First-principles data

- β-silicon nitride, O substituting for N paired with a N-site vacancy, N sites: CN = 3 to Si, d_avg = 1.73 Å, and CN = 3 to Si, d_avg = 1.74 Å, M = 1 μB (q = -1), 0 μB (q = -2): HSE06 (remark: such barriers missed their lab check, and real ones can be far lower) activation barrier for capture of an electron at charge -1, Marcus model 0.10 eV
- gallium arsenide, O substituting for As paired with a H interstitial, spin state with total moment 1 μB for defect charge +1 and 0 μB for defect charge 0, metastable form of the defect at charge 0: HSE06 (remark: one charge is never the lowest (negative U); it has rearranged away from the named sites; one vibration describes it poorly; from an extrapolated curve; such barriers missed their lab check, and real ones can be far lower) activation barrier for capture of an electron at charge +1, Marcus model 0.01 eV, classical activation energy for hole capture at charge 0, from the CC diagram 0.10 eV, Marcus activation energy for hole capture by the defect in charge state 0 0.02 eV
- monoclinic hafnia (P21/c, No. 14), S substituting for O paired with a H interstitial, O site in a shell of 3 Hf, mean radius 2.08 Å, charge states +3 and +2 with net moments of 0 μB and 1 μB respectively: r²SCAN (remark: it has rearranged away from the named sites; one charge is never the lowest (negative U); such barriers missed their lab check, and real ones can be far lower) activation barrier for capture of an electron at charge +3, Marcus model 0.13 eV
- hexagonal lanthana, C substituting for O, spin state with total moment 1 μB for defect charge +3 and 2 μB for defect charge +2, metastable form of the defect at charge +2: HSE06 (remark: one charge is never the lowest (negative U); a lower electronic state was found; the carrier changes its orbital on the way; the host also self-traps holes; such barriers missed their lab check, and real ones can be far lower) Marcus activation energy for hole capture by the defect in charge state +2 1.95 eV
- 4H-silicon carbide, C-on-Si antisite paired with Cl substituting for C, C at the h site, Si at the k site, total moment 1 μB for q = +2 and 0 μB for q = +1, metastable geometry for q = +2: DD-r2SCAN (remark: other motions may carry the capture; such barriers missed their lab check, and real ones can be far lower) activation barrier for capture of an electron at charge +2, Marcus model 0.19 eV
- cubic indium(III) oxide, Co substituting for In, In site, CN = 6 (O), d_avg = 2.18 Å, M = 3 μB (q = +1), 4 μB (q = 0), metastable at q = +1: r²SCAN (remark: a lower electronic state was found; the spin is unsure; such barriers missed their lab check, and real ones can be far lower) activation barrier for capture of an electron at charge +1, Marcus model 0.02 eV
- HZO (Pc, No. 7), oxygen–zirconium divacancy, on the O sublattice with 2 Hf and 1 Zr neighbours, average bond length 2.11 Å, total magnetization 1 μB for q = +1 and 0 μB for q = 0, in a metastable structure at q = 0: DD-r2SCAN (remark: the host also self-traps holes; such barriers missed their lab check, and real ones can be far lower) Marcus activation energy for hole capture by the defect in charge state 0 0.01 eV
- aluminum nitride, P substituting for Al, spin state with total moment 1 μB for defect charge +1 and 0 μB for defect charge 0, metastable form of the defect at charge 0: r²SCAN (remark: one charge is never the lowest (negative U); the carrier changes its orbital on the way; one vibration describes it poorly; such barriers missed their lab check, and real ones can be far lower) activation barrier for capture of an electron at charge +1, Marcus model 0.00 eV, Marcus activation energy for hole capture by the defect in charge state 0 0.10 eV